Calculated properties

Within r2SCAN, Ca₃SbN in P6₃/mmc is found to have a ΔHf of -1.29 eV per atom. Li₆Co₇Al₁₆ in Fm3̄m was studied in PBEsol, where its ΔHf equals -0.39 eV per atom. LuMgPd2 in P4/mmm was studied in r2SCAN, where its ΔHf equals -0.80 eV per atom. Cs₂Nb₃ReO₁₂ in R3m was studied in r2SCAN, where its ΔHf equals -2.58 eV per atom. Sr₄N₂Te in C2/m was studied in r2SCAN, where its ΔHf equals -1.04 eV per atom. ScInSi2Se6 in R3 was studied in r²SCAN+rVV10, where its ΔHf equals -0.91 eV per atom. Within r2SCAN, NaTlCr₂O₈ in I4̄ is found to have a ΔHf of -1.61 eV per atom. Within r²SCAN+rVV10, KPdBr4F in P4/mcc is found to have a ΔHf of -0.91 eV per atom. Within r2SCAN, SrO₂ in C2/c is found to have a ΔHf of -2.11 eV per atom. Experiment gives SrO2 (tetragonal, I4/mmm) a formation enthalpy of -153.2 kcal/mol, or -2.214 eV/atom (298 K). Within r2SCAN, BaTiSiO₅ in Cc is found to have a ΔHf of -3.23 eV per atom. TiH₂ in P6̄2m was studied in r2SCAN, where its ΔHf equals -0.38 eV per atom. In the lab, TiH2 (phase not stated) shows a formation enthalpy of -144 kJ/mol (298 K). Within PBEsol, HoPd₂Ge₂ in P4/nmm is found to have a ΔHf of -0.81 eV per atom. Within r2SCAN, TaIn5S2 in P-6m2 is found to have a ΔHf of -0.49 eV per atom. Within r2SCAN, Ti₂TaC₃ in P3̄m1 is found to have a ΔHf of -0.93 eV per atom. Lu₂Ni₂Al in Immm was studied in r2SCAN, where its ΔHf equals -0.58 eV per atom. Within r²SCAN+rVV10, Re₃SnAs₆ in I4/mmm is found to have a ΔHf of -0.10 eV per atom.